## SiH2CH3 adsorbed on Ru/Si-terminated CsCl-type RuSi(110) precovered with 12.3 F per nm², 0.97 nm² cell
rev-vdW-DF2 results
remark: the surface itself rearranges; the layer rearranges into a lower form than its reference; an adsorbed state may be short-lived; the layer has a lower arrangement that the search missed; may include a further rebuilding of the surface
closest Si(ads)–Ru(surf) contact: 2.45 Å
shortest adsorbate-surface Si-Si bond length: 2.93 Å
closest H(ads)–Ru(surf) contact: 1.71 Å
longest C–H bond in the adsorbed species: 1.10 Å
d(C–Si) in the adsorbate: 1.88 Å
longest Si–H bond in the adsorbed species: 1.74 Å